r²SCAN gives ScBi₂YO₈ (space group C2/c) an E_f of -2.17 eV per atom.
r²SCAN predicts that Pt₂CaSr₃ (space group C2/m) has a G-modulus of 14 GPa and a modulus of elasticity in tension of 37 GPa.
r²SCAN gives orthorhombic SnCu₄S₄ an E_f of -0.33 eV per atom. Measurements on it find a formation enthalpy of -327.7 kJ/mol, or -0.3774 eV/atom (298 K, EMF).
r²SCAN predicts that Sn₃Mg₂O₈ (space group R3̄m) has a magnetic moment of 0.00 μB per atom.
r²SCAN+U predicts that NiTi(PO4)2 (space group C2/m) (element: O, face: (0 0 1)) has an energy to create one oxygen vacancy on a crystal facet of 4.34 eV.
r²SCAN predicts that Y₇As₃Se₆ (space group P3̄1m) has a G-modulus of 37 GPa and a modulus of elasticity in tension of 90 GPa.
r²SCANh gives Bi₂O₃ (space group P2₁2₁2) a magnetic moment of 0.00 μB per atom.
r²SCAN predicts that the neutral Cd vacancy (V(Cd)) in Cd₄Pt₇La₂₃ (space group P6₃mc) has a total magnetic moment change ΔM upon vacancy formation of 0.29 μ_B.
r²SCAN predicts that a Bi₂Ta₄Hf₂Na(001) slab (space group Amm2) (remark: on the Na side of (001), nearest to Na) has a r²SCAN barrier height Eb for dissociative chemisorption of gaseous H₂ of 1.45 eV, a r2SCAN energy of H₂ fragments coadsorbed on neighboring sites of 0.02 eV and a transition-state energy ETS for dissociative adsorption of H₂ (r²SCAN) of 1.45 eV.
r²SCANh gives Ta₁₂Y₄O₃₅S (space group Pm) a calculated band-gap energy of 3.08 eV.
HSE06 predicts that Mo₈OsMg₂₃O₄₈ (space group P1) has a calculated band-gap energy of 1.51 eV.
r²SCAN predicts that CuNi3O5 (space group Cm) (remark: the magnetic order is undecided) has a magnetic moment of 0.04 μB per atom.
r²SCAN gives the (10-12) surface of Mn2SnO6 (space group P-31m) a γ_surf of 1.50 J m⁻².
r²SCAN+U gives TiSi₅O₁₂ (space group P2) an atomic volume of 13.5 Å3/atom.
r²SCAN gives an Ag₄AuRu₃S₈O₃₂(101) slab (space group P1̄) a γ_surf of 0.45 J m⁻².
r²SCAN gives Ti₁₇S₂₀ (space group R3m) an atomic volume of 16.0 Å3/atom.
HSE06+D3 gives Ge2As2S6ClF (space group Cm) an E_f of -0.52 eV per atom.
HSE06 gives Ga₂MgLuSrS₆F (space group P312) a calculated band-gap energy of 3.53 eV.
r²SCAN+rVV10 predicts that Y₂CaBaF₁₀ (space group Cmc2₁) has an E_f of -4.42 eV per atom.
HSE06 gives Rb₂TeSe₃ (space group P2₁3) a calculated band-gap energy of 2.31 eV.
r²SCAN gives TaC (space group I4/mmm) a magnetic moment of 0.00 μB per atom.
PBEsol predicts that Mg5Si3 (space group P63/m) has a ρ_calc of 2.23 g/cc, an energy relative to competing phases of 37 meV per atom and an electronic DOS g(EF) of 0.18 per eV per atom.
r²SCAN+U+rVV10 gives Na₂CuS₂O₈ (space group P1̄) a bulk modulus B0 of 39 GPa.
HSE06 gives Be₁₆Zn₄Se₁₉ (space group I4̄) a calculated minimum direct band gap of 3.35 eV and a calculated SOC-corrected band gap of 3.06 eV.
r²SCAN gives Co2SiN3 (space group Cmc21) an E_f of -0.35 eV per atom.
r²SCAN predicts that the (132) surface of TiTa2Fe2CoAs3 (space group Imm2) (no spin) (remark: may be polar) has a γ_surf of 2.35 J m⁻².
r²SCAN predicts that Y2VO4(PO4) (space group I-4m2) has a G-modulus of 57 GPa and a modulus of elasticity in tension of 150 GPa.
r²SCAN predicts that Al₂Ga₂Ir₃Co (space group Pn3̄m) has an E_f of -0.64 eV per atom.
r²SCAN predicts that SnBaN₂ (space group P4/nmm) has a calculated band-gap energy of 0.34 eV.
r²SCAN gives HfTi3GeSi7 (space group P-1) a magnetic moment of 0.00 μB per atom.
r²SCAN+rVV10 predicts that ScNaTe₂ (space group R3̄m) has a bulk modulus B0 of 37 GPa.
r²SCAN gives Tl3Sc5O12 (space group P1) a calculated minimum direct band gap of 1.95 eV.